Calculated properties

When MnFe₃B₄ (Cm, No. 8) is calculated with HISS (remark: doubtful: it includes the strain energy of another functional's geometry), the energy relative to the Pmm2 order is 4.295 meV/atom.
We ran DFT-r2SCAN on GaInPAs (I-4m2) and found that its energy relative to the Pmm2 order is 10.41 meV/atom.